the reaction Al(C2H5)3F* → Al(C2H5)2F* + C2H5* on Al-terminated γ-TiAl(110); r²SCAN+rVV10//rev-vdW-DF2 (remark: this method puts whole depositions too far uphill; the slab's lower magnetic state isn't used); Δ$_{r}$E for separately adsorbed species: -0.40 eV
Pca2₁ Hf$_{0.5}$Zr$_{0.5}$O$_{2}$ with 6.25% Y on cation sites, compensated by vacancies on 1.56% of O sites, (111) epitaxial film, biaxial strain of +1%, alloy modelled by one Hf$_{15}$Zr$_{15}$Y$_{2}$O$_{63}$ SQS, spatially uniform switching by oxygen transit through the metal planes, via Pbcm; r²SCAN+rVV10; transition-state cell volume normalized per cation site: 33.71 Å^3; calculated band gap E$_{g}$ (at the transition state): 3.91 eV